Computed values

* La-doped monoclinic ZrO2 (P21/c) with La on 6.25% of cation sites and charge-compensating vacancies on 1.56% of O sites, no applied stress, one SQS realization with cell contents Zr30La2O63: PBEsol (remark: not checked against measurements) mean optical permittivity 5.27